Calculated properties

the reaction Ru(tmm)* → Ru* + tmm* on Ru(0001) (tmm: trimethylenemethane) was studied in rev-vdW-DF2, where its d(Ru–C) at the transition state for the bond being cleaved equals 2.91 Å, its modulus of the imaginary harmonic frequency of the transition structure on a rigid slab equals 49 cm^-1, its net atomic Bader charges summed over the adsorbate in the transition state equals -0.46 e and its zero-point energy contribution to the forward activation barrier equals 0.08 eV.